First-principles data

Calculations on a surface Si atom (bonded to 5 Si; 1.1 Å below the adsorbate-free surface's top heavy atom) beside reacted AlMe3 (split into C2H6Al (on Si) and CH3 (on Si)) on (2×2) adatom and rest-atom reconstruction of bare Si(111) (coverage = 0.65/nm2) with r2SCAN on r2SCAN+rVV10 geometries (remark: the real surface's full reconstruction is left out; other products may be lower) yield an atoms-in-molecules (AIM) charge on Si in the ground state of -0.12 e and a Bader charge of Si with the core hole (hole charge included) of -1.04 e.
With r2SCAN+rVV10, we obtain for the reaction O-InCl2* + Sb(SiMe3)3 → O-InCl(Sb(SiMe3)2)* + SiMe3Cl (ligand swap with a co-reactant; following O-H* + InCl3 → O-InCl2* + HCl; the grafted In is bonded to one O and one OH of the surface) on α-cristobalite SiO2(101) with 4.9 single silanols per nm² (1.63 nm² cell) (remark: not checked against measurements) a transition-state energy relative to the adsorbed state of 1.12 eV, a ΔETS with reactants at infinite separation as reference of -0.47 eV and a reverse barrier from the adsorbed products of 1.42 eV.
With DD-PBE0 on HSE06 geometries, we obtain for Nb on Hf's site next to Sc on Hf's site in monoclinic HfO2 in P21/c (charge -1, spin 1/2, about C1 symmetry, nucleus: Hf with 7 O at 2.05 to 2.26 Å, 3.29 Å from the atom with the most spin) a net unpaired spin inside the atomic Voronoi polyhedron of 0.000 electrons.
Calculations on the reaction Ni(tmeda)(C2H5)Cl* → Ni(tmeda)(C2H4)Cl* + H* on Al-terminated NiAl(100) (tmeda: tetramethylethylenediamine) with rev-vdW-DF2 (remark: this method missed its lab check; a bond is so stretched that an adsorbate may be little more than its pieces; a pose with a barely broken bond is lower; the path may rise further; only an estimate, as no saddle converged) yield an activation energy (Ea) relative to the adsorbed reactant state of 0.19 eV.